At the HSE06 level, a (0001)-oriented surface of Mg₃Nb₆O₁₁ (space group P-3m1, trigonal) (outermost layer Mg, subsurface Mg and 3 O, from the bulk band edges) shows an electron affinity (EA) of 2.72 eV.
At the r²SCAN+rVV10 level, the (001) surface of Ge2SeS (space group P21/m) (ending in Ge over Se, from the bulk band edges) shows an electron affinity (EA) of 3.69 eV.
At the HSE06 level, the (010) surface of SrCaZnSbAs (space group Cmc21) (ending in Sr over As, from the bulk band edges) shows an electron affinity (EA) of 1.47 eV.
According to HSE06, the (001) surface of Ca4GeN4 (space group P-1) (ending in Ca over CaN, from the bulk band edges) has an electron affinity (EA) of 0.28 eV.